- RaCuB2O5 (space group C2), Fe dopant on a Cu site, sublattice concentration 1/6: DFT-PBEsol theoretical ε(lowest unoccupied) − ε(highest occupied) 0.000 eV
- In2Ga4As5Sb (space group Pm), Si substituting for Ga (site 1 of 4), 1 in 8: hybrid DFT (HSE06) theoretical ε(lowest unoccupied) − ε(highest occupied) 0.000 eV
- Ba2UMnO6 (space group Fm-3m), Ta dopant on a U site, sublattice concentration 1/4: DFT (r2SCAN) theoretical ε(lowest unoccupied) − ε(highest occupied) 0.000 eV
- In7GaAsSb7 (space group Cm): DFT (LDA) theoretical ε(lowest unoccupied) − ε(highest occupied) 0.000 eV